[PBE0-D3(BJ)//ωB97X-D3(BJ)] the product complex of the gas-phase ligand exchange HfF4 + Al(CH3)2Cl → HfClF3 + Al(CH3)2F, singlet (remark: not checked against measurements): H_rel (298 K, separated reactants as zero) = -138.5 kJ mol⁻¹
[TASK] interstitial H near the a-HfO2/a-InGaZn4O7 interface, host a-InGaZn4O7, depth from interface 2: 6.4 Å, bonded neighbors: 1 O at q = +1, 1 Ga at q = -1 (remark: one site in one model; one charge is only metastable; the glass itself may hold the carrier; the same calculation in HSE06 missed its lab check): Et − Ev (+1/-1), a-InGaZn4O7 = 2.78 eV